Crystal  Method  Remark  Electron barrier height [eV]  Hole barrier height [eV]
Fm-3m CoSi2(111) on Fm-3m Li2O(111)  r2SCAN+rVV10 with HSE06 band edges  this method failed a lab check: a barrier's change between two metals on one substrate  5.45  1.22